crystal & system & theory & remark & result \\
\hline
shorted capacitor of monoclinic (P21/c) Hf0.5Zr0.5O2 (001) between Si-ended CoSi2(001) electrodes & 8 cation planes thick, ordered alloy, clamped to the polar phase's lattice, twofold axis a along the polar phase's long axis, fluorite-type CoSi2 strained to fit the film, abrupt single-domain model & HSE06 band edges on the r2SCAN+rVV10 line-up & this method missed its lab check; the electrode is strained by up to 5.1% & Schottky barrier for electrons, averaged over the two electrodes 1.15 eV; mean Schottky barrier for holes at the two interfaces 4.31 eV \\
H adsorbed on Cu(100) & hydrogen coverage of 1.7 nm⁻², most stable position & r2SCAN+rVV10 on rescaled rev-vdW-DF2 geometries & the same calculation in rev-vdW-DF2 missed its lab check on pure metals & E$_{ad}$ of H with μ_H = ½ E(H$_{2}$) (gas-phase molecule, E$_{ad}$ < 0 exothermic) -0.25 eV \\
amorphous In-Ga oxide (In:Ga = 1:1) & In atom (neighbours O at 2.03, 2.07, 2.09, 2.16 and 2.25 Å; nearest metal In at 3.15 Å; 2.83 Å from the defect) at interstitial H (charge +1; as a hydroxyl; nearest metals In at 2.6 Å, Ga at 2.8 Å, In at 2.8 Å, Ga at 3.0 Å and Ga at 3.0 Å) & LAK ΔSCF on r2SCAN geometries & not checked against measurements; a learned potential made the glass; without the cell's charged background, about 0.2 eV higher per unit of positive charge & core-electron binding energy shift ΔCEBE of In 3d from the In mean in the defect-free film 0.42 eV \\
reaction Mn(CO)5⁺(g) → Mn(CO)4⁺(g) + CO(g) & - & ωB97M-V//ωB97X-D3(BJ) & not checked against measurements; far from the other functionals; a ground state's spin is unsure & dissociation energy at 0 K 1.10 eV \\
amorphous SiO$_{2}$ surface with an OH density of 4.1 nm⁻² & Hf(NO3)4 adsorbed on a full inhibitor layer of acetic acid (bound by AcOH + OH* → C2H3O2* + H2O; 3.4 per nm²), supercell area of 1.45 nm² & transition-state theory on rev-vdW-DF2//r2SCAN+rVV10 & not checked against measurements; one patch of a glass that a learned potential made; the slab has a lower form; with estimated vibrations & E$_{a}$(molecular desorption, 250 °C) in the Arrhenius rate law 1.23 eV; log10 of the rate coefficient for molecular desorption in s⁻¹ at 150 °C 5.9; log10 of the rate coefficient for molecular desorption in s⁻¹ at 250 °C 8.7; log10 of the rate coefficient for molecular desorption in s⁻¹ at 350 °C 10.6 \\
surface step CH$_{3}$C(C)CC(CH$_{2}$)CH$_{2}$* + O* → CH$_{3}$C(C)CC(CH)CH$_{2}$* + OH* on the (10$\bar{1}$5) face of ruthenium & - & r2SCAN+rVV10//rev-vdW-DF2 & not checked against measurements & energy of reaction with all species adsorbed separately 0.29 eV \\
gaseous TiH2F2 & name: difluorodihydridotitanium & binary-encounter-Bethe (BEB) theory on Hartree-Fock orbitals with an ωB97M-V threshold & not checked against measurements; Hartree-Fock's electronic state may differ from DFT's & Maxwellian EII rate coefficient at kT_e = 2 eV 4.6e-17 m³/s; Maxwellian EII rate coefficient at kT_e = 3 eV 5.4e-16 m³/s; Maxwellian EII rate coefficient at kT_e = 5 eV 4.6e-15 m³/s; Maxwellian EII rate coefficient at kT_e = 10 eV 3e-14 m³/s \\
amorphous Al$_{2}$O$_{3}$ surface with an OH density of 7.2 nm⁻² & reaction [C4H11O3Si]* + Mo(CO)6 → [C4H11O3Si]Mo(CO)5* + CO at a full inhibitor layer of butyltrihydroxysilane (bound by Si(nBu)(OH)3 + OH* → SiC4H11O3* + H2O; 3.6 per nm²), less one molecule per cell,, at a gas pressure of 10 Pa, in a 1.11 nm² simulation cell & transition-state theory on HSE06-D3(BJ)//r2SCAN+rVV10 & not checked against measurements; one patch of a glass that a learned potential made; the reference layer relaxed to a lower form; the slab has a lower form; with estimated vibrations & log10(r$_{net}$ / s⁻¹) per site at 150 °C, competing reactions neglected -8.3; log10(r$_{net}$ / s⁻¹) per site at 250 °C, competing reactions neglected -6.7; log10(r$_{net}$ / s⁻¹) per site at 350 °C, competing reactions neglected -5.6 \\
the transition state of the gas-phase reaction CH3CH2OH + Si(CH3)(OSiH3)3 → CH4 + Si(OSiH3)3(OCH2CH3) & singlet path; second reactant: a molecular model of a methyl; surface modeled: a low-k organosilicate & ωB97X-D3(BJ) & - & r_Si–O (forming bond) 1.85 angstrom; Mayer bond order of the forming Si-O bond 0.72 \\
CF$_{3}$CH$_{2}$CF$_{2}$⁻ + F dissociation channel of electron attachment to an isolated CF$_{3}$CH$_{2}$CF$_{3}$ molecule & parent molecule: 1,1,1,3,3,3-hexafluoropropane & B2GP-PLYP-D3(BJ)//ωB97X-D3(BJ) & not checked against measurements & reaction threshold energy from thermochemistry at 0 K 3.99 eV \\
dissociative electron capture by gaseous C$_{2}$F$_{5}$Br to give CF$_{2}$BrCF$_{2}$ + F⁻ & parent molecule: bromopentafluoroethane & r2SCAN-D4//ωB97X-D3(BJ) & not checked against measurements & reaction threshold energy from thermochemistry at 0 K 1.80 eV \\
polar orthorhombic (Pca21) Hf0.5Zr0.5O2 with N on 3.12% of the anion sites and compensating vacancies on 1.56% of the O sites & stress-free, one quasi-random Hf16Zr16O61N2 cell, single domain, axis 1 the long one and 3 along the polarization as counted from fluorite & HSE06 & not checked against measurements & piezoelectric coefficient e$_{33}$ -1.00 C m⁻²; piezoelectric coefficient e$_{31}$ -1.58 C m⁻²; piezoelectric coefficient e$_{32}$ -1.38 C m⁻²; piezoelectric coefficient e$_{15}$ -0.24 C m⁻²; piezoelectric coefficient e$_{24}$ 0.57 C m⁻² \\
the gas-phase dissociative electron attachment e⁻ + HfMeF2 → HfMeF + F⁻ & - & ωB97M-V//ωB97X-D3(BJ) & not checked against measurements; the spin-orbit correction may lower a closed shell slightly too much & reaction threshold energy from thermochemistry at 0 K 3.41 eV \\
TiI4 adsorbed on hydroxylated m-HfO2(-111), 2.3 terminal + 2.3 bridging OH nm⁻² & molecular adsorption, coverage 0.76 nm⁻² & ωB97M-V//r2SCAN+rVV10 & not checked against measurements; a bond of the surface opens & ΔE$_{ads}$ (negative means binding) -2.92 eV \\
Cl-for-Si substitution at the (131) twin interface in TiSi$_{2}$ with the C54 structure & substituting on the most open Si site, one solute atom per 0.73 nm², with a the shortest axis and c the longest & r2SCAN & not checked against measurements & solute binding energy relative to a substitutional site in bulk TiSi$_{2}$, negative if bound -0.02 eV \\
atomic F adsorbed on a free sheet of graphene & θ = 0.77 nm⁻² & r2SCAN+rVV10 & not checked against measurements & ΔE$_{ads}$ (negative means binding) -1.52 eV; adsorption energy using one-half the total energy of free F$_{2}$ as the zero -0.65 eV \\